Calculated properties

A Cd-on-Ag substitution in Ag2Pt3 in C2/m (Cd doping level: 8.33%) was studied in DFT (r2SCAN), where its a-axis lattice constant equals 8.775 Å, its lattice constant b equals 4.008 Å, its cell length c equals 6.245 Å, its avg. dopant–NN distance (12 neighbors) equals 2.848 Å and its change in average atomic volume equals 0.376 %.

WNb in Cmmm was studied in DFT-PBE, where its average volume per atom equals 17 Å³ per atom.

A neutral S vacancy in InTlS2-II in R-3m (28-atom cell, μi = μi(pure element)) was studied in PET-OMAD-S (machine-learned potential), where its ΔEf equals 2.2 eV.

Within revPBE, the (110) surface of Pd in Fm-3m (9.7 Å film) is found to have an electronic density of states near the Fermi level (within about 0.2 eV) of 2.327 states/eV per atom.

A neutral Mo vacancy in ordered W0.5Mo0.5Te2 in P-6m2 (24-atom cell, μi = μi(pure element)) was studied in PET-MAD-S 1.6 (machine-learned potential) (remark: doubtful: it includes the strain energy of another functional's geometry), where its ΔEf equals 2.8 eV.

Within DFT (LDA), the corundum-type Ga2O3 (0001) surface (4.5 Å thick film) (remark: doubtful: it includes the strain energy of another functional's geometry) is found to have a surface formation energy of 1.7 J/m2.

TiH in Fm-3m was studied in DFT-PBEsol, where its electronic density of states near the Fermi level (within about 0.4 eV) equals 0.861 states/eV per atom.

Within DFT-PBEsol, the rock-salt TaC (001) surface (8.9 Å thick film) is found to have a calculated band gap of 0.0 eV.